At the HSE06 hybrid DFT level, Ni substituting for Hf (Ni(Hf)) in m-HfO2 (charge -1, spin 1/2, about C1 symmetry, nucleus: Hf with 7 O at 2.04 to 2.25 Å, 3.78 Å from the atom with the most spin) (remark: hardly checked against measurements for such a metal; the ground state is unsure; the isotropic part lacks core polarization) shows an isotropic ¹⁷⁷Hf hyperfine coupling a of -4.82 MHz and an axial ¹⁷⁷Hf hyperfine coupling b (A∥ = a + 2b) of -1.04 MHz.